Computed values

1. Ta2N in I4_1/amd, tetragonal, no spin: r2SCAN calculated density 15.83 g/cm^3, cohesive energy 7.84 eV atom⁻¹, density of states at the Fermi level 0.363 per eV per atom [measured: Ta2N (P63/mmc): cohesive energy = 7.98 eV per atom (atomization enthalpy at 298 K, thermochemical cycle); Ta2N (hexagonal, P63/mmc): density = 15.86 g/cm³ (theoretical density)]
2. Ba2Nb2O5 in Cmcm: r2SCAN calculated density 6.55 g/cm^3, E_compound − E_competing phases 46 meV atom⁻¹, cohesive energy 6.32 eV atom⁻¹, density of states at the Fermi level 0.26 per eV per atom
3. Hf3TiN5 in C2/m: r2SCAN calculated density 10.63 g/cm^3, E_compound − E_competing phases 20 meV atom⁻¹, cohesive energy 7.17 eV atom⁻¹, density of states at the Fermi level 0.13 per eV per atom
4. BiSc2AlTe5 in P3m1, trigonal: r2SCAN+rVV10 calculated density 5.73 g/cm^3, E_compound − E_competing phases 75 meV atom⁻¹, cohesive energy 3.93 eV atom⁻¹, density of states at the Fermi level 0.02 per eV per atom
5. Y3MnO6 in Cmc21: r2SCAN+U calculated density 5.20 g/cm^3, E_compound − E_competing phases 102 meV atom⁻¹
6. BaSrIn2Se5 in Pca2_1, orthorhombic: r2SCAN calculated density 5.06 g/cm^3, E_compound − E_competing phases 38 meV atom⁻¹, cohesive energy 3.84 eV atom⁻¹
7. CoRu7 in P-6m2, hexagonal: r2SCAN calculated density 12.07 g/cm^3, E_compound − E_competing phases 77 meV atom⁻¹, cohesive energy 6.02 eV atom⁻¹, density of states at the Fermi level 0.98 per eV per atom
8. La2WO5(O2) in P2_12_12_1, orthorhombic: r2SCAN+rVV10 calculated density 7.41 g/cm^3, E_compound − E_competing phases 78 meV atom⁻¹, cohesive energy 6.59 eV atom⁻¹